DFT results

| compound | system | method | remark | ¹⁷O C_Q [MHz] |
|---|---|---|---|---|
| amorphous InGaZnO4 (cooled at 270 K/ps) | O atom (bonded to 3 In and 1 Ga; 3.02 Å from the defect) at an O vacancy (charge +2; the missing O was bonded to 1 In, 1 Ga and 1 Zn; nearest metals Zn at 2.0 Å, In at 2.3 Å, Ga at 2.5 Å, Zn at 3.1 Å and In at 3.3 Å) | LAK on r2SCAN geometries | such values missed their lab check; a learned potential made the glass | 2.32 |